First-principles data

crystal  symmetry  method  remark  result
MnVN2  Cmcm  r²SCAN  -  largest local moment 3.22 μB; FM stabilisation energy against the most favourable competing order -92 meV per magnetic atom
GdHg2F8  I-42m  r²SCAN  -  largest local moment 6.82 μB; spontaneous magnetization 0.42 T; abs((N_↑ − N_↓)/(N_↑ + N_↓)) at E_F 100 %; FM stabilisation energy against the most favourable competing order 16 meV per magnetic atom
LiFe3OsO8  Cm  r²SCAN  -  largest local moment 3.81 μB; spontaneous magnetization 0.00 T; FM stabilisation energy against the most favourable competing order -58 meV per magnetic atom
CsCl-type GdAg  Pm-3m  GGA-PBE  -  largest local moment 7.04 μB; spontaneous magnetization 0.00 T; abs((N_↑ − N_↓)/(N_↑ + N_↓)) at E_F 0.0 %; FM stabilisation energy against the most favourable competing order -23 meV per magnetic atom
NiAl(BO3)2  P-1  r2SCAN+U  -  largest local moment 1.08 μB; spontaneous magnetization 0.00 T; FM stabilisation energy against the most favourable competing order -1.9 meV per magnetic atom
WFe4Al3  Im-3m  r²SCAN  the magnetic order is undecided  largest local moment 0.21 μB; spontaneous magnetization 0.10 T; abs((N_↑ − N_↓)/(N_↑ + N_↓)) at E_F 61 %; FM stabilisation energy against the most favourable competing order 0.0 meV per magnetic atom
Re3MnRu  C2/m  r²SCAN  -  largest local moment 3.34 μB; spontaneous magnetization 0.00 T; abs((N_↑ − N_↓)/(N_↑ + N_↓)) at E_F 0.0 %; FM stabilisation energy against the most favourable competing order -167.9 meV per magnetic atom
YMnNi  P63/mmc  r²SCAN  -  largest local moment 3.56 μB; spontaneous magnetization 0.74 T; abs((N_↑ − N_↓)/(N_↑ + N_↓)) at E_F 34 %; FM stabilisation energy against the most favourable competing order 45 meV per magnetic atom
ScCoGa  Pnma  r²SCAN  -  largest local moment 0.92 μB; spontaneous magnetization 0.00 T; abs((N_↑ − N_↓)/(N_↑ + N_↓)) at E_F 0.0 %; FM stabilisation energy against the most favourable competing order -17 meV per magnetic atom
NbMo3Mn3  P-6m2  r2SCAN+rVV10  -  largest local moment 2.62 μB; spontaneous magnetization 0.00 T; abs((N_↑ − N_↓)/(N_↑ + N_↓)) at E_F 0.0 %; FM stabilisation energy against the most favourable competing order -94 meV per magnetic atom
LiCr3O8  Pnnm  r2SCAN+U  -  largest local moment 2.36 μB; spontaneous magnetization 0.00 T; FM stabilisation energy against the most favourable competing order -12 meV per magnetic atom
Li2Mn3Zn2As4  I-42m  r2SCAN+rVV10  -  largest local moment 4.11 μB; spontaneous magnetization 0.00 T; FM stabilisation energy against the most favourable competing order -306 meV per magnetic atom
Tl2NiVF6  I4/mmm  GGA-PBE  -  largest local moment 1.82 μB; spontaneous magnetization 0.00 T; abs((N_↑ − N_↓)/(N_↑ + N_↓)) at E_F 0.0 %; FM stabilisation energy against the most favourable competing order -2 meV per magnetic atom
K4Mn3F12  Cmmm  r2SCAN+U  -  largest local moment 4.17 μB; spontaneous magnetization 0.00 T
AlMoF6  Fm-3m  GGA-PBE  -  largest local moment 1.71 μB; spontaneous magnetization 0.00 T; FM stabilisation energy against the most favourable competing order -3 meV per magnetic atom
TlMn7O12  Im-3  r²SCAN  -  largest local moment 3.32 μB; spontaneous magnetization 1.50 T; abs((N_↑ − N_↓)/(N_↑ + N_↓)) at E_F 100 %